{"formula": "niobium antimonide NbSb2", "sg": "No. 12", "case": "hole-type charge carriers", "xc": "r²SCAN with spin–orbit coupling", "remark": "The undoped crystal's own electrons and holes change the coefficient by 10 μV/K or more up to 10²⁰ per cm³ at 300 K, up to 10²¹ at 600 K and up to 10²¹ at 900 K, and the second set's often at heavier doping and lower temperature too. Those values, of which some even have their sign reversed, hang on the overlap, and on giving electrons and holes the same relaxation time. HSE06 gives these bands no gap", "thermoelectric power (TEP) at 600 K with doping of 1e+18 per cubic centimetre [μV K⁻¹]": -18, "thermoelectric power (TEP) at 600 K with doping of 1e+19 per cubic centimetre [μV K⁻¹]": -17, "thermoelectric power (TEP) at 600 K with doping of 1e+20 per cubic centimetre [μV K⁻¹]": -6, "thermoelectric power (TEP) at 600 K with doping of 1e+21 per cubic centimetre [μV K⁻¹]": 51}
{"formula": "monoclinic LiYO2", "sg": "No. 14", "case": "free carriers (electrons)", "xc": "HSE06 with spin–orbit coupling", "thermoelectric power (TEP) at 600 K with doping of 1e+18 per cubic centimetre [μV K⁻¹]": -492, "thermoelectric power (TEP) at 600 K with doping of 1e+19 per cubic centimetre [μV K⁻¹]": -297, "thermoelectric power (TEP) at 600 K with doping of 1e+20 per cubic centimetre [μV K⁻¹]": -123}